Calculated properties

PBE run on Sc2O3 (R-3c), (0001) surface, 9.4 Å film (remark: doubtful: it includes the strain energy of another functional's geometry) finished: γ_surf = 1.36 J/m^2
PBEsol run on bcc W (110) surface, 20.1-Å-thick slab finished: γ_surf = 3.59 J/m^2; vs experiment: W (bcc, Im-3m): mean surface energy 2.8 J/m²
PET-OMat-S (machine-learned potential) run on TaSi (0001) surface (P6_3/mmc, #194), 4.9-Å-thick slab finished: γ_surf = 1.36 J/m^2
PET-OMat-S (machine-learned potential) run on In5NP2As2 (11-20) surface (R3m, #160), 4.2-Å-thick slab finished: γ_surf = 0.33 J/m^2
r2SCAN+rVV10 run on Fe4Co (001) surface (I4/mmm, #139), 14.1-Å-thick slab (remark: doubtful: it includes the strain energy of another functional's geometry) finished: γ_surf = 2.98 J/m^2
MACE-MPA-0+D3(BJ) (machine-learned potential) run on La2CdSnO6 (P21/c), (001) surface, 6.0 Å film finished: γ_surf = 1.12 J/m^2
PBEsol run on ordered NaMgSb0.5As0.5 (110) surface (Pmma, #51), 9.0-Å-thick slab finished: γ_surf = 0.56 J/m^2
LDA run on KAlTe2 (101) surface (I4/mcm, #140), 8.0-Å-thick slab (remark: doubtful: it includes the strain energy of another functional's geometry) finished: γ_surf = 0.47 J/m^2
RPBE run on CoCuSn2 (10-10) surface (P-3m1, #164), 6.9-Å-thick slab (remark: doubtful: it includes the strain energy of another functional's geometry) finished: γ_surf = 1.07 J/m^2
rigid-ion Morse (force field) run on ordered Sn0.5Ge0.5O2 (001) surface (I4_1/a, #88), 5.5-Å-thick slab finished: γ_surf = 1.04 J/m^2
PBE+D3 run on CdMgSTe (P3m1), (11-20) surface, 6.5 Å film (remark: doubtful: it includes the strain energy of another functional's geometry) finished: γ_surf = 0.48 J/m^2
PBE run on Sr2TiNbO6 (100) surface (I4/m, #87), 8.5-Å-thick slab finished: γ_surf = 1.13 J/m^2
LDA run on FePdSi4 (11-20) surface (R-3m, #166), 5.6-Å-thick slab (remark: doubtful: it includes the strain energy of another functional's geometry) finished: γ_surf = 1.67 J/m^2
PBE+D3(BJ) run on BaSeS3 (P21/m), (001) surface, 13.6 Å film (remark: doubtful: it includes the strain energy of another functional's geometry) finished: γ_surf = 0.38 J/m^2
PBE run on AlTaO4 (110) surface (C2/m, #12), 10.9-Å-thick slab finished: γ_surf = 0.86 J/m^2
WC run on VNbO4 (110) surface (I4_1md, #109), 7.0-Å-thick slab (remark: doubtful: it includes the strain energy of another functional's geometry) finished: γ_surf = 1.22 J/m^2
PBEsol run on ScGaN2 (R-3m), (10-10) surface, 3.6 Å film finished: γ_surf = 1.79 J/m^2
PET-OMat-S (machine-learned potential) run on CdSnS2 (P4/mmm), (110) surface, 5.6 Å film finished: γ_surf = 0.14 J/m^2
PET-OMat-S (machine-learned potential) run on CoAl2 (001) surface (I4/mmm, #139), 12.4-Å-thick slab finished: γ_surf = 1.30 J/m^2
PBEsol run on Sn3SeTe2 (10-10) surface (P-3m1, #164), 11.4-Å-thick slab finished: γ_surf = 0.41 J/m^2
PBE run on hexagonal NbSi2 (0001) surface, 8.8-Å-thick slab (remark: doubtful: it includes the strain energy of another functional's geometry) finished: γ_surf = 2.24 J/m^2
PBE run on WGeSi (110) surface (I4mm, #107), 4.6-Å-thick slab finished: γ_surf = 1.87 J/m^2
WC run on Cu2TlS2 (I4/mmm), (101) surface, 3.6 Å film (remark: doubtful: it includes the strain energy of another functional's geometry) finished: γ_surf = 0.40 J/m^2
LDA run on AuTlSe2 (100) surface (I-4m2, #119), 5.5-Å-thick slab (remark: doubtful: it includes the strain energy of another functional's geometry) finished: γ_surf = 0.30 J/m^2